Zr on Se's site in free-standing monolayer 2H-WSe2 by r2SCAN+rVV10 (remark: a lower bound, as the guest's own compounds aren't counted; not checked against measurements) => formation energy E_f of the neutral defect in the W-rich limit, relative to hcp Zr 1.71 eV, formation energy E_f of the neutral defect in the Se-rich limit, relative to hcp Zr 2.52 eV
isolated Fe adatom on an unsupported hBN monolayer by DFT-HSE06 (remark: a hybrid suits the metal reservoir poorly; not checked against measurements) => ΔH_f(q = 0) vs bcc Fe 3.31 eV
isolated Cr adatom on an unsupported 1T-SnS₂ monolayer by DFT-HSE06 (remark: the adatom has sunk in, nearly as a split interstitial; a hybrid suits the metal reservoir poorly; not checked against measurements) => ΔH_f(q = 0) vs bcc Cr 0.20 eV
isolated Si adatom on an unsupported 1T-HfS₂ monolayer by DFT-HSE06 (remark: depends on the cell's size; not checked against measurements) => formation energy when neutral (from diamond-structure Si) 2.58 eV